Relaxed structures from a DFT study of the Zn vacancy at the threading screw (c-type) dislocation in ZnO (P63mc)

They can include metastable forms and reference structures, such as a clean host or a free molecule. Learned potentials proposed many of the starting structures, and made any amorphous part.

The defect in the dipole's cell (O336Zn335), relaxed in r2SCAN:
671
Lattice="17.7143 -19.567 2.6031 20.9673 19.567 -2.603 0 0 10.4225" pbc="T T T"
O 27.65 12.114 -1.472
O 16.464 14.902 -1.459
O 18.042 12.131 -1.432
O 21.227 12.141 -1.28
O 24.442 12.133 -1.293
O 19.624 14.975 -1.195
Zn 14.756 10.272 -1.105
O 22.836 14.958 -1.103
Zn 16.392 7.502 -0.879
Zn 27.699 10.234 -0.894
Zn 16.375 13.023 -0.903
Zn 26.079 7.44 -0.768
Zn 17.999 10.265 -0.819
O 21.216 17.769 -0.836
Zn 19.605 7.457 -0.686
Zn 22.844 7.454 -0.65
Zn 21.22 10.263 -0.69
Zn 24.459 10.251 -0.714
Zn 26.087 13.04 -0.694
Zn 19.601 13.077 -0.671
Zn 17.986 4.666 -0.596
Zn 22.838 13.053 -0.599
Zn 17.975 15.863 -0.601
Zn 24.473 4.646 -0.549
Zn 21.224 4.664 -0.495
Zn 21.213 15.844 -0.405
Zn 22.856 1.875 -0.248
O 35.626 1.91 -0.135
O 5.127 4.655 -0.093
Zn 1.875 0.899 0.131
Zn 5.114 0.888 0.114
O 8.302 4.781 0.088
Zn 14.591 -0.889 0.182
Zn 27.622 -0.87 0.158
Zn 8.313 0.846 0.2
Zn 37.303 0.917 0.208
O 9.765 2.131 0.18
O 34.035 4.609 0.375
O 9.993 7.472 0.403
Zn 16.34 -3.668 0.519
Zn 26.048 -3.67 0.49
Zn 34.029 0.944 0.496
O 32.185 1.766 0.451
Zn 6.73 3.668 0.511
O 11.598 10.278 0.525
O 11.452 -4.657 0.634
O 11.647 4.659 0.597
Zn 30.94 -1.505 0.67
Zn 11.537 1.547 0.758
O 30.832 4.627 0.799
O 13.215 7.485 0.764
Zn 27.618 -6.539 0.886
Zn 29.182 -3.892 0.875
Zn 13.127 -3.595 0.866
Zn 9.83 3.931 0.926
Zn 8.285 6.589 0.851
O 14.809 10.305 0.877
O 29.25 7.431 0.956
O 8.28 -4.623 1.108
O 32.809 -1.943 1.057
O 13.442 2.002 1.08
Zn 32.5 3.623 1.148
O 14.833 4.71 1.125
O 16.424 7.492 1.101
O 27.636 10.234 1.087
O 16.386 13.16 1.07
Zn 30.876 -6.486 1.249
O 9.957 -1.719 1.217
O 29.282 1.755 1.235
O 27.617 4.625 1.185
Zn 11.542 6.542 1.203
O 26.027 7.44 1.21
O 18.013 10.315 1.159
Zn 11.565 -6.509 1.265
O 19.608 7.459 1.294
O 22.821 7.453 1.331
O 21.214 10.288 1.29
O 24.427 10.275 1.266
O 19.607 13.129 1.308
O 26.038 13.087 1.289
Zn 9.953 -9.338 1.418
O 5.097 -4.619 1.416
O 17.99 4.624 1.386
O 24.432 4.621 1.434
Zn 30.92 6.49 1.426
Zn 13.142 9.363 1.351
O 22.819 13.096 1.381
O 17.979 15.938 1.369
Zn 9.972 -3.696 1.525
O 21.208 4.629 1.486
Zn 14.73 12.176 1.497
Zn 8.35 -6.52 1.634
Zn 32.491 -3.795 1.613
O 6.708 -1.816 1.595
O 26.066 1.808 1.607
Zn 29.295 3.711 1.626
Zn 13.148 3.839 1.648
Zn 14.755 6.603 1.635
Zn 29.302 9.302 1.572
O 21.198 15.903 1.573
O 35.683 -1.749 1.678
O 16.352 1.776 1.654
O 19.588 1.813 1.731
O 22.833 1.813 1.735
Zn 27.684 6.516 1.739
Zn 16.361 9.376 1.674
Zn 16.265 15.035 1.735
O 3.491 -1.809 1.756
Zn 26.055 9.312 1.816
Zn 27.661 12.076 1.767
Zn 17.949 12.185 1.797
Zn 30.929 0.989 1.947
Zn 17.967 6.536 1.885
Zn 19.582 9.348 1.872
Zn 22.82 9.336 1.923
Zn 24.439 12.129 1.939
Zn 6.755 -3.747 2.019
Zn 16.333 3.731 1.983
Zn 26.076 3.731 2.05
Zn 21.205 6.537 1.996
Zn 24.445 6.524 1.951
Zn 21.188 12.148 1.954
O 17.917 -0.992 2.073
O 21.187 -0.978 2.05
O 24.442 -0.984 2.06
O 27.633 -1.002 2.132
O 1.872 0.98 2.115
O 5.134 0.982 2.104
Zn 22.808 14.922 2.13
Zn 19.535 14.958 2.068
Zn 3.499 -3.736 2.181
O 14.555 -1.049 2.218
Zn 27.698 0.941 2.237
O 8.358 1.012 2.203
O 37.284 0.999 2.192
Zn 19.579 3.741 2.162
Zn 22.826 3.737 2.176
Zn 8.254 -0.924 2.292
Zn 11.05 -0.635 2.274
Zn 14.633 0.96 2.28
O 19.568 -3.757 2.352
O 22.824 -3.754 2.354
Zn 33.986 -1.031 2.434
Zn 17.96 0.949 2.442
Zn 24.468 0.954 2.432
Zn 21.165 17.701 2.406
O 19.587 -14.916 2.482
O 21.197 -6.532 2.543
O 16.317 -3.759 2.499
O 26.079 -3.751 2.479
Zn 1.872 -0.955 2.51
Zn 5.117 -0.96 2.458
Zn 37.303 -0.956 2.498
O 30.851 -0.926 2.499
Zn 21.209 0.952 2.464
O 34.005 0.993 2.457
O 6.756 3.759 2.503
O 16.314 -14.926 2.617
O 21.207 -12.122 2.619
O 17.957 -6.539 2.615
O 24.451 -6.532 2.621
O 17.957 -12.143 2.674
O 24.425 -12.071 2.72
O 19.579 -9.334 2.651
O 22.816 -9.307 2.665
O 11.546 1.126 2.704
O 16.344 -9.356 2.787
O 26.075 -9.317 2.836
O 14.722 -6.584 2.833
O 29.295 -3.794 2.817
Zn 16.287 -1.81 2.845
Zn 19.56 -1.832 2.781
Zn 22.811 -1.828 2.783
Zn 3.502 1.824 2.834
O 8.353 6.579 2.828
O 14.712 -12.142 2.888
O 27.684 -6.528 2.863
O 13.075 -3.804 2.856
Zn 26.027 -1.818 2.893
Zn 6.72 1.828 2.927
O 9.954 3.859 2.878
Zn 21.212 -15.89 3.023
Zn 21.195 -4.626 3.043
Zn 17.98 -15.883 3.077
O 13.103 -9.338 3.06
Zn 17.969 -4.629 3.116
Zn 24.428 -4.622 3.106
Zn 29.168 -1.826 3.057
Zn 35.707 1.741 3.126
O 32.489 3.699 3.129
Zn 5.106 4.636 3.129
Zn 19.599 -13.087 3.219
Zn 22.816 -13.079 3.242
O 11.481 -12.141 3.201
Zn 19.593 -7.449 3.229
Zn 22.808 -7.424 3.239
O 11.492 -6.521 3.248
O 30.922 -6.467 3.23
Zn 9.819 1.93 3.227
O 11.606 6.51 3.187
Zn 14.772 -15.903 3.35
Zn 17.993 -10.285 3.33
Zn 21.204 -10.262 3.273
Zn 14.772 -4.682 3.324
O 13.214 9.313 3.332
Zn 16.375 -13.098 3.356
Zn 24.407 -10.219 3.374
O 9.889 -9.33 3.398
Zn 16.39 -7.473 3.367
Zn 26.023 -7.433 3.404
Zn 27.613 -4.626 3.384
Zn 13.187 -1.939 3.412
Zn 8.258 4.694 3.394
O 30.863 6.46 3.407
Zn 14.77 -10.278 3.534
O 9.765 -3.843 3.496
O 14.826 12.14 3.474
Zn 13.153 -13.095 3.633
Zn 27.647 -10.221 3.616
O 8.253 -6.558 3.617
O 32.434 -3.525 3.566
O 13.146 3.596 3.618
O 29.179 3.782 3.607
Zn 34.169 4.634 3.551
O 14.793 6.474 3.61
Zn 9.931 7.467 3.622
O 29.249 9.286 3.554
Zn 13.167 -7.464 3.673
Zn 29.251 -7.406 3.697
Zn 32.758 1.838 3.748
O 27.62 6.519 3.719
O 16.412 9.308 3.651
O 27.627 12.096 3.748
O 16.409 15.018 3.709
Zn 11.557 -10.28 3.845
Zn 11.543 -4.632 3.831
Zn 30.797 -4.6 3.842
O 26.021 9.314 3.795
Zn 11.548 10.287 3.762
O 18.009 12.154 3.774
O 30.856 1.253 3.925
Zn 11.481 4.656 3.851
O 18.001 6.478 3.864
O 24.42 6.484 3.932
O 19.611 9.315 3.85
O 22.818 9.319 3.903
O 24.427 12.148 3.919
O 21.204 12.156 3.936
Zn 9.95 -7.468 4.038
O 6.676 -3.653 4.01
O 11.342 -1.378 3.982
O 16.374 3.653 3.962
O 26.029 3.655 4.036
Zn 30.943 4.577 4.008
O 21.212 6.494 3.975
Zn 13.129 7.465 4.01
O 19.591 3.683 4.141
Zn 14.756 10.281 4.107
O 19.56 15.005 4.051
O 22.816 14.974 4.112
O 3.458 -3.674 4.162
O 27.571 0.799 4.233
O 22.81 3.681 4.155
Zn 29.314 7.419 4.175
Zn 31.932 -1.685 4.34
O 8.174 -0.795 4.273
O 14.621 0.84 4.282
Zn 12.788 1.736 4.338
Zn 29.077 1.99 4.32
Zn 14.693 4.627 4.318
Zn 16.352 7.458 4.328
Zn 27.686 10.217 4.327
Zn 16.357 13.13 4.256
Zn 8.269 -4.769 4.389
Zn 9.552 -2.146 4.363
O 5.051 -0.88 4.438
O 33.873 -0.939 4.403
O 17.939 0.891 4.42
O 21.19 0.896 4.444
O 24.416 0.882 4.415
Zn 27.651 4.703 4.446
Zn 26.05 7.462 4.447
Zn 17.971 10.282 4.377
O 21.193 17.798 4.386
O 1.835 -0.892 4.488
O 37.269 -0.888 4.46
Zn 19.58 7.462 4.519
Zn 21.2 10.273 4.52
Zn 24.441 10.266 4.498
Zn 19.569 13.098 4.536
Zn 26.075 13.052 4.519
Zn 5.092 -4.655 4.643
Zn 17.939 4.653 4.617
Zn 22.823 7.462 4.562
Zn 22.819 13.066 4.612
Zn 17.904 15.994 4.624
Zn 21.197 4.666 4.714
Zn 24.442 4.653 4.662
O 16.348 -1.881 4.835
O 19.592 -1.877 4.764
O 22.852 -1.876 4.766
O 3.506 1.87 4.816
Zn 16.247 1.863 4.785
Zn 21.18 15.867 4.787
Zn 6.668 -1.874 4.918
O 26.138 -1.861 4.877
Zn 35.579 -1.875 4.888
O 6.808 1.864 4.912
Zn 19.558 1.881 4.95
Zn 26.056 1.857 4.881
O 21.22 -15.817 5.004
O 21.218 -4.652 5.024
Zn 3.455 -1.88 4.994
O 29.448 -1.885 4.976
Zn 22.814 1.878 4.962
O 17.967 -15.819 5.058
O 17.961 -4.658 5.097
O 24.49 -4.644 5.089
O 35.561 1.712 5.114
O 5.145 4.644 5.112
O 19.597 -13.042 5.199
O 22.839 -13.024 5.223
O 19.592 -7.452 5.21
O 22.845 -7.428 5.219
O 10.13 1.892 5.157
O 14.727 -15.878 5.327
O 16.345 -13.067 5.338
O 17.981 -10.275 5.31
O 21.217 -10.237 5.253
O 16.376 -7.503 5.346
O 14.786 -4.784 5.306
Zn 17.977 -0.888 5.294
Zn 21.218 -0.898 5.279
Zn 24.475 -0.892 5.298
Zn 27.827 -0.904 5.332
Zn 1.875 0.893 5.343
Zn 5.141 0.891 5.332
O 24.459 -10.211 5.352
O 26.102 -7.43 5.382
O 27.771 -4.626 5.355
O 13.324 -2.132 5.387
Zn 14.778 -0.847 5.398
Zn 37.306 0.842 5.432
Zn 8.484 0.89 5.409
O 8.404 4.662 5.364
Zn 17.969 -17.749 5.484
O 14.729 -10.264 5.515
O 34.113 4.674 5.531
O 13.118 -13.053 5.611
O 27.711 -10.232 5.595
Zn 19.597 -3.68 5.585
Zn 22.84 -3.682 5.581
O 10.006 7.462 5.602
Zn 19.603 -14.946 5.714
O 13.098 -7.477 5.658
O 29.349 -7.437 5.677
Zn 16.362 -3.668 5.71
Zn 26.087 -3.664 5.711
O 32.721 1.895 5.727
Zn 6.743 3.667 5.742
O 11.605 10.274 5.742
O 11.496 -10.288 5.828
Zn 17.99 -6.488 5.84
Zn 21.209 -6.48 5.777
O 11.442 -4.657 5.831
O 30.985 -4.63 5.813
O 11.633 4.654 5.824
Zn 16.385 -14.968 5.869
Zn 17.994 -12.151 5.911
Zn 21.208 -12.117 5.852
Zn 19.598 -9.307 5.884
Zn 22.813 -9.279 5.902
Zn 24.446 -6.469 5.857
Zn 34.143 0.416 5.89
Zn 24.405 -12.082 5.966
Zn 16.399 -9.348 6.022
O 9.876 -7.479 6.023
Zn 29.342 -3.529 6.023
Zn 11.551 -1.542 5.972
O 30.868 4.564 6.01
Zn 8.336 6.508 6.046
O 13.204 7.461 5.988
Zn 14.787 -12.138 6.113
Zn 26.047 -9.283 6.067
Zn 14.809 -6.587 6.084
Zn 27.681 -6.459 6.077
Zn 13.261 -3.927 6.143
Zn 30.902 1.521 6.129
Zn 9.957 3.599 6.071
O 14.812 10.279 6.087
O 29.26 7.433 6.159
O 16.453 13.065 6.242
Zn 13.164 -9.343 6.29
O 9.644 -1.999 6.307
O 32.057 -1.731 6.285
O 29.047 1.943 6.311
O 14.809 4.625 6.292
O 16.409 7.457 6.306
O 27.658 10.267 6.307
Zn 11.569 -12.156 6.445
O 8.252 -4.701 6.366
O 13.134 1.72 6.409
Zn 32.65 3.763 6.417
O 27.616 4.673 6.426
Zn 11.528 6.513 6.439
O 26.027 7.465 6.427
O 18.026 10.268 6.358
Zn 11.552 -6.534 6.451
Zn 30.866 -6.454 6.49
O 19.614 7.446 6.501
O 22.828 7.452 6.543
O 21.223 10.285 6.501
O 24.434 10.285 6.478
O 19.623 13.126 6.521
O 26.06 13.098 6.499
Zn 9.954 -9.349 6.628
O 5.085 -4.605 6.624
O 17.99 4.626 6.602
O 24.44 4.616 6.643
Zn 30.924 6.47 6.6
Zn 13.145 9.342 6.559
O 22.837 13.099 6.591
O 18.03 16.009 6.638
Zn 32.456 -3.58 6.711
Zn 13.117 3.7 6.712
O 21.217 4.625 6.696
Zn 14.763 12.153 6.681
O 35.665 -1.687 6.814
O 16.38 1.818 6.783
Zn 14.742 6.527 6.808
Zn 29.316 9.307 6.782
O 21.247 15.915 6.77
Zn 8.334 -6.592 6.884
Zn 9.941 -3.831 6.88
O 6.73 -1.769 6.892
O 19.598 1.815 6.934
O 22.843 1.808 6.947
O 26.09 1.768 6.866
Zn 29.279 3.787 6.949
Zn 16.363 9.342 6.873
O 3.485 -1.795 6.977
Zn 27.683 6.562 6.969
Zn 26.07 9.342 7.03
Zn 18.001 12.119 7.01
Zn 16.456 14.861 6.985
Zn 17.968 6.537 7.093
Zn 19.6 9.329 7.081
Zn 22.832 9.337 7.131
Zn 24.463 12.14 7.148
Zn 6.747 -3.723 7.22
Zn 26.084 3.713 7.244
Zn 16.332 3.751 7.204
Zn 21.213 6.532 7.206
Zn 24.453 6.523 7.161
Zn 21.211 12.146 7.161
Zn 19.596 14.962 7.244
O 17.959 -0.982 7.283
O 21.225 -0.98 7.263
O 24.505 -0.994 7.282
O 1.875 0.993 7.325
O 5.157 0.997 7.316
Zn 22.847 14.926 7.337
Zn 3.486 -3.725 7.397
O 27.891 -1.066 7.382
O 14.737 -1.01 7.4
O 8.521 1.05 7.444
O 37.271 1.02 7.415
Zn 19.585 3.742 7.366
Zn 22.835 3.733 7.389
O 17.934 -17.711 7.467
Zn 8.453 -0.958 7.51
Zn 12.03 0.649 7.472
Zn 14.831 0.928 7.484
Zn 27.777 0.92 7.478
O 19.59 -3.754 7.567
O 22.847 -3.76 7.562
Zn 31.581 -0.523 7.554
Zn 17.972 0.96 7.638
Zn 21.254 17.705 7.601
O 19.583 -14.934 7.695
O 16.338 -3.76 7.702
O 26.109 -3.76 7.691
Zn 37.214 -0.95 7.689
Zn 1.855 -0.944 7.719
Zn 5.118 -0.944 7.682
Zn 24.469 0.945 7.654
Zn 21.215 0.952 7.673
O 6.766 3.758 7.722
O 16.3 -14.978 7.848
O 21.214 -12.135 7.832
O 17.969 -6.545 7.823
O 21.209 -6.541 7.756
O 24.463 -6.533 7.836
O 17.954 -12.163 7.891
O 24.462 -12.118 7.942
O 19.584 -9.345 7.865
O 22.831 -9.326 7.88
O 11.552 -1.116 7.911
O 33.935 0.876 7.857
O 16.357 -9.353 8.001
O 26.081 -9.327 8.044
O 29.377 -3.755 8.027
Zn 19.596 -1.828 7.996
Zn 22.855 -1.834 7.988
Zn 26.144 -1.815 8.028
Zn 3.513 1.831 8.038
O 8.365 6.582 8.022
O 14.738 -12.124 8.092
O 14.743 -6.577 8.062
O 27.709 -6.548 8.055
O 13.141 -3.856 8.096
Zn 16.375 -1.827 8.118
O 30.838 1.132 8.143
Zn 6.791 1.811 8.076
O 10.01 3.805 8.06
Zn 21.221 -15.893 8.233
Zn 17.979 -15.914 8.297
O 13.109 -9.336 8.271
Zn 17.993 -4.636 8.317
Zn 21.218 -4.631 8.253
Zn 24.455 -4.619 8.323
Zn 35.661 1.741 8.305
Zn 5.115 4.626 8.349
Zn 19.602 -13.1 8.432
O 11.5 -12.144 8.427
Zn 19.603 -7.457 8.439
Zn 22.823 -7.437 8.448
O 11.494 -6.508 8.435
Zn 13.274 -1.923 8.427
O 32.494 3.734 8.385
O 11.602 6.521 8.421
Zn 14.738 -16.025 8.496
Zn 22.826 -13.09 8.457
Zn 17.997 -10.301 8.545
Zn 21.212 -10.272 8.484
O 30.944 -6.46 8.476
Zn 27.683 -4.637 8.507
Zn 8.314 4.683 8.53
O 13.211 9.326 8.54
Zn 16.368 -13.134 8.565
Zn 24.428 -10.252 8.579
O 9.897 -9.312 8.61
Zn 16.411 -7.478 8.593
Zn 26.044 -7.437 8.6
Zn 14.838 -4.688 8.609
Zn 29.303 -1.887 8.555
Zn 9.892 1.943 8.625
O 30.852 6.466 8.584
Zn 14.781 -10.268 8.75
O 32.708 -3.728 8.697
O 13.322 3.844 8.683
O 14.836 12.128 8.666
Zn 27.653 -10.236 8.823
Zn 34.201 4.618 8.82
O 14.841 6.559 8.79
Zn 9.926 7.465 8.841
O 29.254 9.283 8.762
Zn 13.197 -13.066 8.859
Zn 13.169 -7.459 8.874
Zn 29.27 -7.405 8.912
O 8.308 -6.469 8.86
O 9.953 -3.59 8.85
Zn 32.496 1.846 8.873
O 29.265 3.615 8.921
O 27.652 6.471 8.946
O 16.43 9.337 8.855
Zn 30.938 -4.553 9.003
Zn 11.546 4.636 9.021
O 26.041 9.299 9.008
Zn 11.541 10.279 8.967
Zn 11.56 -10.274 9.059
Zn 11.617 -4.648 9.082
O 18.019 6.488 9.076
O 24.438 6.477 9.141
O 19.631 9.306 9.062
O 22.833 9.31 9.112
O 6.722 -3.65 9.199
O 31.16 -1.376 9.189
O 11.74 1.383 9.183
O 26.048 3.65 9.224
O 16.409 3.656 9.195
Zn 30.944 4.622 9.245
O 21.23 6.489 9.185
Zn 13.142 7.474 9.203
Zn 9.971 -7.453 9.27
O 19.621 3.681 9.347
O 3.5 -3.673 9.376
Zn 33.047 -1.996 9.444
O 22.835 3.678 9.368
Zn 29.321 7.423 9.399
O 8.48 -0.841 9.511
O 14.905 0.796 9.466
O 27.733 0.816 9.486
Zn 6.741 -7.44 9.576
Zn 8.403 -4.616 9.556
Zn 10.318 -1.73 9.566
O 18.026 0.88 9.619
O 24.468 0.883 9.633
Zn 29.484 1.754 9.617
Zn 13.529 2.15 9.558
Zn 27.709 4.625 9.632
Zn 14.816 4.776 9.571
O 1.914 -0.882 9.699
O 5.158 -0.889 9.66
O 37.395 -0.824 9.684
O 34.266 -0.56 9.663
O 21.233 0.892 9.653
Zn 5.149 -4.64 9.853
Zn 6.849 -1.857 10.018
O 19.557 -1.878 9.978
O 22.817 -1.884 9.97
O 26.061 -1.895 10.014
O 3.498 1.878 10.021
Zn 26.136 1.856 10.04
O 16.265 -1.868 10.104
Zn 35.757 -1.769 10.111
O 6.741 1.879 10.066
Zn 16.411 1.878 10.103
O 21.223 -15.81 10.212
O 21.192 -4.655 10.234
Zn 3.537 -1.874 10.193
Zn 19.618 1.885 10.171
O 17.965 -15.817 10.273
O 17.928 -4.654 10.301
O 24.452 -4.655 10.305
O 19.59 -13.038 10.409
O 22.834 -13.035 10.435
O 19.571 -7.45 10.42
O 22.822 -7.437 10.427
O 12.943 -1.895 10.359
O 14.696 -15.882 10.483
O 16.336 -13.07 10.545
O 17.96 -10.264 10.524
O 21.204 -10.241 10.463
O 27.649 -4.743 10.494
Zn 17.933 -0.892 10.511
Zn 21.191 -0.902 10.489
Zn 24.435 -0.902 10.496
O 24.441 -10.229 10.556
O 16.333 -7.463 10.57
O 26.058 -7.471 10.581
O 14.676 -4.666 10.581
O 29.153 -2.077 10.552
Zn 17.963 -17.749 10.698
O 14.721 -10.262 10.73
O 13.12 -13.073 10.84
O 27.703 -10.235 10.806
Zn 19.573 -3.683 10.793
Zn 22.812 -3.684 10.794
Zn 19.601 -14.944 10.924
O 13.083 -7.469 10.855
O 29.328 -7.434 10.897
O 11.495 -10.283 11.039
Zn 21.193 -6.484 10.985
O 30.999 -4.619 11.003
Zn 16.357 -14.983 11.05
Zn 17.981 -12.148 11.115
Zn 21.205 -12.122 11.062
Zn 19.587 -9.308 11.094
Zn 22.804 -9.288 11.108
Zn 17.973 -6.483 11.058
Zn 24.424 -6.481 11.061
Zn 24.409 -12.102 11.164
Zn 16.38 -9.32 11.232
O 9.888 -7.466 11.247
Zn 14.787 -12.135 11.331
Zn 26.025 -9.314 11.277
Zn 14.753 -6.506 11.279
Zn 13.16 -9.327 11.501
Zn 11.562 -12.155 11.641
O 17.955 -17.679 12.68
